Relaxed structures from a DFT study of the aqueous cleavage of the Si-N bond of Si(OH)3-N(SiH3)2 (a cluster model of silicon nitride) by HF2⁻ with NH4⁺; 3 further explicit waters, its parts already together

They can include metastable forms and fragments. Learned potentials proposed many of the starting structures.

An intermediate (2 F, 20 H, 2 N, 6 O and 3 Si atoms, singlet), relaxed in B3LYP-D4 in a continuum of water:
33
pbc="F F F"
O 0.452 -0.097 0.226
Si -1.14 0.536 -0.062
O -0.46 1.713 -1.072
O -1.658 -0.951 -0.704
N -1.442 0.915 1.632
Si -3.034 1.389 2.144
Si -0.095 0.851 2.73
F -2.739 1.185 -0.468
F 1.378 -1.661 -3.361
N 1.792 0.988 -2.528
O -0.012 -2.73 -1.761
O 1.135 -2.836 0.718
O 2.986 0.719 0.065
H 0.532 -1.038 0.464
H -1.114 2.321 -1.445
H -2.581 -0.954 -0.994
H -3.04 1.429 3.632
H -3.447 2.742 1.691
H -4.084 0.415 1.751
H 0.412 -0.517 3.003
H -0.563 1.388 4.038
H 1.043 1.709 2.317
H 0.762 -2.143 -2.637
H 2.097 1.619 -3.275
H 1.669 0.026 -2.9
H 2.488 0.971 -1.758
H 0.891 1.317 -2.107
H -0.683 -2.06 -1.437
H 0.508 -2.924 -0.944
H 2.086 -2.923 0.885
H 0.708 -3.408 1.376
H 2.033 0.472 0.217
H 3.119 1.536 0.567

The reactants' complex (2 F, 20 H, 2 N, 6 O and 3 Si atoms, singlet), relaxed in B3LYP-D4 in a continuum of water:
33
pbc="F F F"
O 0.327 -1.542 1.971
Si -0.061 -0.341 0.945
O -0.615 -0.846 -0.498
O 1.246 0.617 0.638
N -1.354 0.593 1.655
Si -1.092 1.23 3.294
Si -3.015 0.045 1.317
F 0.957 -2.437 -1.602
F -1.307 2.801 0.201
N 2.447 -0.227 -1.909
O 1.077 1.458 -3.726
O 1.827 -3.348 0.682
O -1.236 1.227 -2.285
H 0.939 -2.245 1.609
H -0.044 -1.533 -0.997
H 2.28 0.219 -0.993
H -1.603 0.277 4.308
H -1.807 2.518 3.419
H 0.365 1.423 3.467
H -3.412 0.451 -0.046
H -3.877 0.716 2.319
H -3.121 -1.423 1.47
H -1.057 0.449 -1.71
H 3.453 -0.336 -2.069
H 2.026 0.374 -2.655
H 1.839 0.859 1.365
H 1.967 -1.163 -1.894
H 0.203 1.409 -3.26
H 0.915 1.093 -4.609
H 1.568 -3.07 -0.24
H 2.783 -3.199 0.738
H -1.314 1.962 -1.653
H -1.304 1.988 0.748
